According to rev-vdW-DF2, Ca2PoCl2 (space group R-3m, rhombohedral) has an exfoliation energy of 10.0 meV/Å². According to DFT (PBE), ZnBeCl4 (space group I-4) has a net moment of 0.00 μB/atom. According to r2SCAN+rVV10, Reuss's bound at 300 K, RhBa3Li (space group P6_3/mmc, hexagonal) has a Reuss bulk modulus at 300 K by r2SCAN of 10 GPa. At the r2SCAN+rVV10 level, BiAuSCl2 (space group Cmcm) shows an energy of formation of -0.69 eV/atom.